With r2SCAN meta-GGA, we obtain for BaFeTe3 (Aea2, orthorhombic) a mass per unit volume of 5.71 g/cm3, an energy relative to competing phases of 71 meV atom⁻¹ and a cohesive energy of the solid of 3.54 eV per atom.
Calculations on Ba2Al2Se5 (Pbca, orthorhombic) with r2SCAN+rVV10 yield a mass per unit volume of 4.67 g/cm3, an energy relative to competing phases of 5 meV atom⁻¹ and a cohesive energy of the solid of 4.54 eV per atom.
Calculations on ZrSiTe4 (Cmc2_1, orthorhombic) with r2SCAN+rVV10 yield a mass per unit volume of 5.95 g/cm3, an energy relative to competing phases of 14 meV atom⁻¹ and a cohesive energy of the solid of 4.04 eV per atom.
Calculations on ScAl2N3 (Cmc2_1, orthorhombic) with r2SCAN meta-GGA yield a mass per unit volume of 3.39 g/cm3, an energy relative to competing phases of 119 meV atom⁻¹ and a cohesive energy of the solid of 5.96 eV per atom.
Calculations on K3CuSb2 (P2_1, monoclinic) (no spin) with r2SCAN meta-GGA yield a mass per unit volume of 3.34 g/cm3 and a cohesive energy of the solid of 2.35 eV per atom.
With r2SCAN meta-GGA, we obtain for ZrNb3Fe8 (P-4m2, tetragonal) a mass per unit volume of 8.08 g/cm3, a cohesive energy of the solid of 5.25 eV per atom and a density of states at the Fermi energy of 0.778 per eV per atom.
Calculations on Ta4Si3 (P-31m) with r2SCAN meta-GGA yield a mass per unit volume of 12.30 g/cm3, an energy relative to competing phases of 113 meV atom⁻¹, a cohesive energy of the solid of 7.06 eV per atom and a density of states at the Fermi energy of 0.36 per eV per atom.
With r2SCAN meta-GGA, we obtain for PdSc2O4 (P2/c) a mass per unit volume of 4.93 g/cm3, an energy relative to competing phases of 127 meV atom⁻¹ and a cohesive energy of the solid of 6.16 eV per atom.
With r2SCAN meta-GGA, we obtain for Ga2ZrO3 (P2_1/c, monoclinic) a mass per unit volume of 5.24 g/cm3, an energy relative to competing phases of 103 meV atom⁻¹, a cohesive energy of the solid of 5.67 eV per atom and a density of states at the Fermi energy of 0.05 per eV per atom.
Calculations on Ti2VTeSe4 (P-1, triclinic) with r2SCAN+rVV10 yield a mass per unit volume of 5.61 g/cm3, an energy relative to competing phases of 13 meV atom⁻¹, a cohesive energy of the solid of 4.67 eV per atom and a density of states at the Fermi energy of 0.08 per eV per atom.
With r2SCAN+rVV10, we obtain for MgTi3Mn2Pd2 (P4/mmm, tetragonal) a mass per unit volume of 7.20 g/cm3, an energy relative to competing phases of 4 meV atom⁻¹, a cohesive energy of the solid of 4.47 eV per atom and a density of states at the Fermi energy of 0.30 per eV per atom.
Calculations on VSI (Pnma, orthorhombic) with r2SCAN+rVV10 yield a mass per unit volume of 4.54 g/cm3, an energy relative to competing phases of 32 meV atom⁻¹ and a cohesive energy of the solid of 4.13 eV per atom.
With r2SCAN+rVV10, we obtain for Fr2Te (P6_3/mmc, hexagonal) a mass per unit volume of 6.40 g/cm3 and an energy relative to competing phases of 7 meV atom⁻¹.
Calculations on Y2Mg2O5 (P21/m) (no spin) with r2SCAN+U yield a mass per unit volume of 4.50 g/cm3.
Calculations on SrNbVO6 (P2_1/c, monoclinic) with r2SCAN meta-GGA yield a mass per unit volume of 4.31 g/cm3, an energy relative to competing phases of 17 meV atom⁻¹ and a cohesive energy of the solid of 6.29 eV per atom.
With r2SCAN meta-GGA, we obtain for LaHfNbO5 (P2_1, monoclinic) a mass per unit volume of 7.70 g/cm3, an energy relative to competing phases of 33 meV atom⁻¹ and a cohesive energy of the solid of 7.32 eV per atom.
Calculations on TaBF8 (P212121) with r2SCAN+rVV10 yield a mass per unit volume of 4.47 g/cm3, an energy relative to competing phases of -1 meV atom⁻¹ and a cohesive energy of the solid of 5.47 eV per atom.
Calculations on Ga8C (P2_1/m, monoclinic) with r2SCAN meta-GGA yield a mass per unit volume of 5.89 g/cm3, an energy relative to competing phases of 143 meV atom⁻¹, a cohesive energy of the solid of 3.23 eV per atom and a density of states at the Fermi energy of 0.32 per eV per atom.
Calculations on AgAsSe3 (P21/c) with r2SCAN+rVV10 yield a mass per unit volume of 5.09 g/cm3, an energy relative to competing phases of 54 meV atom⁻¹ and a cohesive energy of the solid of 2.93 eV per atom.
With r2SCAN+rVV10, we obtain for Cu2SnPS4F (I-4, tetragonal) a mass per unit volume of 4.19 g/cm3, an energy relative to competing phases of 54 meV atom⁻¹ and a cohesive energy of the solid of 3.85 eV per atom.
Calculations on Si3B10C (Cm, monoclinic) with r2SCAN meta-GGA yield a mass per unit volume of 2.51 g/cm3 and a cohesive energy of the solid of 5.96 eV per atom.
Calculations on Tl4SnS3 (Cc, monoclinic) with r2SCAN+rVV10 yield a mass per unit volume of 7.73 g/cm3 and a cohesive energy of the solid of 3.20 eV per atom. Experimentally, Tl4SnS3 (tetragonal, P4/ncc) has a density of 7.84 g/cm³.
Calculations on GeB2Se5 (Cmc2_1, orthorhombic) with r2SCAN+rVV10 yield a mass per unit volume of 5.11 g/cm3, an energy relative to competing phases of 108 meV atom⁻¹ and a cohesive energy of the solid of 3.90 eV per atom.
With r2SCAN meta-GGA, we obtain for CsK4GeO4(NH2) (C2, monoclinic) a mass per unit volume of 3.30 g/cm3 and a cohesive energy of the solid of 3.55 eV per atom.
Calculations on HfN (R-3m, rhombohedral) with DFT (PBEsol) yield a mass per unit volume of 14.00 g/cm3, an energy relative to competing phases of 26 meV atom⁻¹ and a density of states at the Fermi energy of 0.31 per eV per atom. In experiments on HfN (cubic, Fm-3m), the density is 13.8 g/cm³ (298 K).
Calculations on Sr2Si (C2/m, monoclinic) (no spin) with r2SCAN meta-GGA yield a mass per unit volume of 3.08 g/cm3, a cohesive energy of the solid of 3.06 eV per atom and a density of states at the Fermi energy of 0.684 per eV per atom.
With r2SCAN meta-GGA, we obtain for MgRu (C2, monoclinic) a mass per unit volume of 6.50 g/cm3, an energy relative to competing phases of 60 meV atom⁻¹, a cohesive energy of the solid of 4.06 eV per atom and a density of states at the Fermi energy of 0.50 per eV per atom.
Calculations on SnGe2Si (Pca21) with r2SCAN meta-GGA yield a mass per unit volume of 4.92 g/cm3, an energy relative to competing phases of 43 meV atom⁻¹ and a cohesive energy of the solid of 3.88 eV per atom.
Calculations on Sr2FeAuS4 (P4_2/mmc, tetragonal) with r2SCAN meta-GGA yield a mass per unit volume of 4.45 g/cm3, an energy relative to competing phases of 55 meV atom⁻¹ and a cohesive energy of the solid of 4.32 eV per atom.
With r2SCAN+rVV10, we obtain for AgC2Sb (P-1, triclinic) a mass per unit volume of 6.21 g/cm3, an energy relative to competing phases of 42 meV atom⁻¹, a cohesive energy of the solid of 5.30 eV per atom and a density of states at the Fermi energy of 0.10 per eV per atom.
Calculations on CaNiN (P4_2/mmc, tetragonal) with r2SCAN meta-GGA yield a mass per unit volume of 4.28 g/cm3 and a cohesive energy of the solid of 4.60 eV per atom.
With r2SCAN meta-GGA, we obtain for LuSc3O6 (I2_12_12_1, orthorhombic) a mass per unit volume of 5.44 g/cm3, an energy relative to competing phases of 11 meV atom⁻¹ and a cohesive energy of the solid of 7.19 eV per atom.